DFT results

| Compound | Space group | Case | Functional | Result |
|---|---|---|---|---|
| HfMn2Pt9 | P4/mmm | neutral Pt vacancy (site 2 of 4), 24-atom cell | HISS | electronic density of states near the Fermi level (within about 0.4 eV) 0.432 states/eV per atom; spin polarization near the Fermi level -2.21 %; total spin moment m_s of the cell 20.93 Bohr magnetons; largest single-site spin moment (m_max) 4.503 Bohr magnetons |
| Ca3Al4Sn2 | P31m, #157 | neutral Ca-on-Sn antisite, 54-atom host supercell | hybrid DFT (HSE06) | electronic density of states near the Fermi level (within about 0.4 eV) 0.301 states/eV per atom |